| Crystal | Symmetry | System | Theory | Calculated E_gap [eV] |
|---|---|---|---|---|
| La4FeCuCo2Ge8 | Cm | at 7.5 GPa | HSE06 | 0.00 |
| orthorhombic Ta2Cd | No. 69 | - | HSE06 | 0.00 |